At the DFT (r2SCAN) level, monoclinic Se5S (C2, #5) shows a theoretical band gap of 0.89 eV.